DFT results

- monoclinic Y2AgSn (space group P21/m, #11): r²SCAN EFG V_zz (Ag) 12.7 ×10²¹ V/m², asymmetry parameter of the electric field gradient at Ag 0.46, EFG V_zz (Sn) -1.15 ×10²¹ V/m², asymmetry parameter of the electric field gradient at Sn 0.42
- ScPSe2S2 (space group P-1): r2SCAN + SOC spin splitting of the valence band 0.00 meV, k-linear spin-splitting coefficient of the valence band 0.00 eV Å, SOC-induced conduction-band spin splitting 0.00 meV, spin-splitting coefficient α_CB 0.00 eV Å